Simulation summary

Crystal & System & Theory & Remark & Result \\
\hline
amorphous SiOCN (hydrogen content 11 at.%, cell composition Si40O40N18C10H14) & reaction Si-N + HBr → Si-Br + H-N of one molecule with one Si-N bond, at one 1.73 Å bond picked as typical, with the attacked Si bonded to 3 O and 1 N, and the leaving N to 3 Si at angles of 115° and 122° to the bond & PBE0-D3(BJ) on r²SCAN+rVV10 geometries & the glass is a bond-switching model & computed band gap at Γ of the host cell before the molecule is added 6.67 eV; computed cell bandgap at the Γ point with the molecule adjacent, prior to reaction 6.66 eV; computed supercell band gap at Γ in the product state 6.54 eV \\
Ta2O5 in the amorphous state & reaction Ta-O + HBr → Ta-Br + H-O of one molecule with one Ta-O bond, at one 1.89 Å bond picked for a low transition state, with the attacked Ta bonded to 5 O, and the leaving O to 2 Ta at an angle of 160° to the bond & PBE0-D3(BJ) on r²SCAN+rVV10 geometries & a learned potential made the glass & computed band gap at Γ of the host cell before the molecule is added 5.48 eV \\
TiSi2O6 in the amorphous state & reaction Si-O + H2O → Si-OH + H-O of one molecule with one Si-O bond, at one 1.61 Å bond picked for a low transition state, with the attacked Si bonded to 4 O, and the leaving O to 1 Si and 2 Ti at angles of 111° and 138° to the bond & PBE0-D3(BJ) on r²SCAN+rVV10 geometries & a learned potential made the glass; the attacked bond doesn't fully break & computed Eg(Γ) at the transition state 5.76 eV; computed supercell band gap at Γ in the product state 5.70 eV \\
InGaZnO4 in the amorphous state & reaction Ga-O + HCl → Ga-Cl + H-O of one molecule with one Ga-O bond, at one 1.87 Å bond picked for a low transition state, with the attacked Ga bonded to 5 O, and the leaving O to 2 Ga and 1 Zn at angles of 115° and 123° to the bond & r²SCAN+rVV10 & a learned potential made the glass & computed band gap at Γ of the host cell before the molecule is added 1.43 eV \\
amorphous SnO2 & reaction Sn-O + HCl → Sn-Cl + H-O of one molecule with one Sn-O bond, at one 2.05 Å bond picked as typical, with the attacked Sn bonded to 6 O, and the leaving O to 3 Sn at angles of 102° and 130° to the bond & PBE0-D3(BJ) on r²SCAN+rVV10 geometries & a learned potential made the glass; the molecule falls apart with no barrier & computed supercell band gap at Γ in the product state 2.96 eV \\
HfAl2O5 in the amorphous state & reaction Al-O + H2 → Al-H + H-O of one molecule with one Al-O bond, at one 1.79 Å bond picked as typical, with the attacked Al bonded to 4 O, and the leaving O to 1 Al and 2 Hf at angles of 120° and 128° to the bond & PBE0-D3(BJ) on r²SCAN+rVV10 geometries & a learned potential made the glass; the attacked bond doesn't fully break & computed Eg(Γ) at the transition state 5.80 eV; computed supercell band gap at Γ in the product state 5.94 eV \\
TiO2 in the amorphous state & reaction Ti-O + HBr → Ti-Br + H-O of one molecule with one Ti-O bond, at one 1.92 Å bond picked for a low transition state, with the attacked Ti bonded to 5 O, and the leaving O to 3 Ti at angles of 101° and 131° to the bond & PBE0-D3(BJ) on r²SCAN+rVV10 geometries & a learned potential made the glass; the molecule falls apart with no barrier; the attacked bond doesn't fully break & computed supercell band gap at Γ in the product state 4.20 eV \\
amorphous WO3 & reaction W-O + HBr → W-Br + H-O of one molecule with one W-O bond, at one 1.7 Å bond picked for a low transition state, with the attacked W bonded to 5 O, and the leaving O to 1 W & r²SCAN+rVV10 & a learned potential made the glass; its cells are open ones, with large voids; the attacked bond doesn't fully break & computed Eg(Γ) at the transition state 2.03 eV; computed supercell band gap at Γ in the product state 2.19 eV \\
SrTiO3 in the amorphous state & reaction Sr-O + HF → Sr-F + H-O of one molecule with one Sr-O bond, at one 2.66 Å bond picked for a low transition state, with the attacked Sr bonded to 7 O, and the leaving O to 1 Ti and 3 Sr at angles of 81°, 107° and 136° to the bond & PBE0-D3(BJ) on r²SCAN+rVV10 geometries & a learned potential made the glass & computed band gap at Γ of the host cell before the molecule is added 5.25 eV \\
amorphous La2Si2O7 & reaction La-O + H2 → La-H + H-O of one molecule with one La-O bond, at one 2.43 Å bond picked as typical, with the attacked La bonded to 8 O, and the leaving O to 1 Si and 2 La at angles of 108° and 157° to the bond & PBE0-D3(BJ) on r²SCAN+rVV10 geometries & a learned potential made the glass; the attacked bond doesn't fully break & computed Eg(Γ) at the transition state 5.77 eV; computed supercell band gap at Γ in the product state 5.42 eV \\
Si44O66 model of amorphous SiOₓ with x = 1.5 & reaction Si-O + HCl → Si-Cl + H-O of one molecule with one Si-O bond, at one 1.63 Å bond picked as typical, with the attacked Si bonded to 4 O, and the leaving O to 2 Si at an angle of 156° to the bond & PBE0-D3(BJ) on r²SCAN+rVV10 geometries & the glass is a bond-switching model & computed band gap at Γ of the host cell before the molecule is added 4.58 eV; computed cell bandgap at the Γ point with the molecule adjacent, prior to reaction 4.62 eV; computed Eg(Γ) at the transition state 4.56 eV; computed supercell band gap at Γ in the product state 4.44 eV \\
Si22C22O33H66 supercell representing low-k OSG (SiCOH) with one terminal methyl per Si & reaction Si-CH3 + CH3OH → Si-OCH3 + CH4 of one molecule with one Si-CH3 bond, at one 1.85 Å bond picked for a low transition state, with the attacked Si bonded to 2 O and 2 C, and the leaving C to 3 H and 1 Si at angles of 111°, 111° and 112° to the bond & PBE0-D3(BJ) on r²SCAN+rVV10 geometries & the glass is a bond-switching model & computed band gap at Γ of the host cell before the molecule is added 7.66 eV; computed cell bandgap at the Γ point with the molecule adjacent, prior to reaction 7.39 eV; computed Eg(Γ) at the transition state 6.51 eV; computed supercell band gap at Γ in the product state 7.76 eV \\
Ga2O3 in the amorphous state & reaction Ga-O + HF → Ga-F + H-O of one molecule with one Ga-O bond, at one 2.01 Å bond picked as typical, with the attacked Ga bonded to 6 O, and the leaving O to 3 Ga at angles of 107° and 131° to the bond & r²SCAN+rVV10 & a learned potential made the glass & computed band gap at Γ of the host cell before the molecule is added 2.40 eV \\
Al3O3N in the amorphous state & reaction Al-O + HBr → Al-Br + H-O of one molecule with one Al-O bond, at one 1.93 Å bond picked for a low product, with the attacked Al bonded to 5 O, and the leaving O to 3 Al at angles of 113° and 124° to the bond & PBE0-D3(BJ) on r²SCAN+rVV10 geometries & a learned potential made the glass; the molecule falls apart with no barrier & computed supercell band gap at Γ in the product state 5.84 eV \\
GeS2 in the amorphous state & reaction S-S + H2O → S-OH + H-S of one molecule with one S-S bond, at one 2.06 Å bond picked for a low transition state, with the attacked S bonded to 1 S and 1 Ge, and the leaving S to 1 S and 1 Ge at an angle of 100° to the bond & PBE0-D3(BJ) on r²SCAN+rVV10 geometries & a learned potential made the glass; the highest of 2 saddles & computed Eg(Γ) at the transition state 2.70 eV \\
Zr2Al2O7 in the amorphous state & reaction Zr-O + HBr → Zr-Br + H-O of one molecule with one Zr-O bond, at one 2.15 Å bond picked for a low transition state, with the attacked Zr bonded to 7 O, and the leaving O to 2 Al and 1 Zr at angles of 103° and 129° to the bond & r²SCAN+rVV10 & a learned potential made the glass & computed band gap at Γ of the host cell before the molecule is added 3.92 eV \\
As2Se3 in the amorphous state & reaction As-As + HCl → As-Cl + H-As of one molecule with one As-As bond, at one 2.55 Å bond picked for a low transition state, with the attacked As bonded to 2 Se and 1 As, and the leaving As to 1 Se and 2 As at angles of 85° and 101° to the bond & r²SCAN+rVV10 & a learned potential made the glass; the highest of 2 saddles; a higher saddle may lie on the way & computed Eg(Γ) at the transition state 1.11 eV \\